Simulation summary

- Sc3YO6 [P21/m], zirconium substituting for yttrium: DFT-HSE06 (remark: further charges may be stable) (+/0) CTL above the VBM 3.96 eV, (+/0) CTL below the CBM 0.31 eV
- BiCaO3 [P21/c], bismuth vacancy, 2a site at (0, 0, 0): r2SCAN with HSE06 band edges (remark: further charges may be stable; The perfect crystal gains by a distortion that a defect or a carrier set off in another calculation, so it is probably unstable at 0 K, and these numbers are for the undistorted form) (3+/+) CTL above the VBM 0.58 eV, (3+/+) CTL below the CBM 1.01 eV, (+/-) CTL above the VBM 0.70 eV, (+/-) CTL below the CBM 0.88 eV
- Pb2NbO2(SeO3)2Cl [P21], Nb on Pb's site, site 2a at 0.31 0.45 0.52: DFT-HSE06 (remark: further charges may be stable) (3+/2+) CTL above the VBM 2.11 eV, (3+/2+) CTL below the CBM 1.48 eV, (2+/+) CTL above the VBM 2.58 eV, (2+/+) CTL below the CBM 1.01 eV
- Zn4CdSe5 [I-4m2], aluminum substituting for zinc, reduced coordinates (0, 0, 0.39), position 4e: r2SCAN with HSE06 band edges (+/0) CTL above the VBM 2.09 eV, (+/0) CTL below the CBM 0.02 eV
- ZrW2O8 [P213], interstitial H: DD-RSH-CAM (+/0) CTL above the VBM 4.99 eV, (+/0) CTL below the CBM 2.20 eV, (0/-) CTL above the VBM 6.66 eV, (0/-) CTL below the CBM 0.53 eV
- Sb2TeSe2 [R-3m], Se vacancy: DD-RSH-CAM (remark: further charges may be stable) (2+/0) CTL above the VBM 0.47 eV, (2+/0) CTL below the CBM 0.13 eV
- marcasite-type FeSe2, fluorine substituting for selenium: r2SCAN with HSE06 band edges (+/0) CTL above the VBM 0.43 eV, (+/0) CTL below the CBM 1.16 eV, (0/-) CTL above the VBM 0.93 eV, (0/-) CTL below the CBM 0.66 eV, (-/2-) CTL above the VBM 1.18 eV, (-/2-) CTL below the CBM 0.41 eV
- anatase (TiO2), cobalt interstitial: DFT-HSE06 (remark: further charges may be stable) (3+/2+) CTL above the VBM 2.01 eV, (3+/2+) CTL below the CBM 1.66 eV, (2+/+) CTL above the VBM 3.57 eV, (2+/+) CTL below the CBM 0.10 eV
- Ba2CaAl2As4 [C2/m], K on Ba's site: DFT-HSE06 (0/-) CTL above the VBM 0.04 eV, (0/-) CTL below the CBM 0.80 eV
- Os2Si3 [Pbcn], arsenic substituting for silicon, 8d site (0.13, 0.4, 0.4): r2SCAN with HSE06 band edges (+/0) CTL above the VBM 1.42 eV, (+/0) CTL below the CBM 0.00 eV
- Zn3BeTe4 [P-43m], Te on Zn's site: r2SCAN+rVV10 with HSE06 band edges (-/2-) CTL above the VBM 1.49 eV, (-/2-) CTL below the CBM 1.29 eV
- Li2MgSi [P-43m], B on Si's site: DFT-HSE06 (0/-) CTL above the VBM 0.00 eV, (0/-) CTL below the CBM 0.49 eV
- CuAlSeS [I212121], Mg on Cu's site: r2SCAN with HSE06 band edges (+/-) CTL above the VBM 2.47 eV, (+/-) CTL below the CBM 0.15 eV
- ZnBa2N2 [I4/mmm], barium vacancy: r2SCAN with HSE06 band edges (remark: further charges may be stable) (2+/2-) CTL above the VBM 0.64 eV, (2+/2-) CTL below the CBM 0.64 eV
- corundum (Al2O3), carbon substituting for aluminum paired with a hydrogen interstitial: PBE0 (remark: C_Al–H_i(+2) may not be converged) (2+/0) CTL above the VBM 3.82 eV
- Ba2P2S6 [P21/c], P vacancy: DFT-HSE06 (3+/+) CTL above the VBM 0.00 eV, (3+/+) CTL below the CBM 4.29 eV